First-principles data

Q: What does HLE17 give for a sheet of 2H-VSe2 [P63/mmc] (1 layer)?
A: The magnetic moment per atom is 0.33 Bohr magnetons per atom.